Computed values

Q: What does DFT (r2SCAN) give for orthorhombic MnNiO2 in Cmmm (remark: doubtful)?
A: The net spin moment is 1.23 μB/atom.

Q: What does hybrid DFT (HSE06) give for orthorhombic Al4GaP4As in Imm2 (remark: doubtful: it includes the strain energy of another functional's geometry)?
A: The ΔEf is -0.67 eV per atom.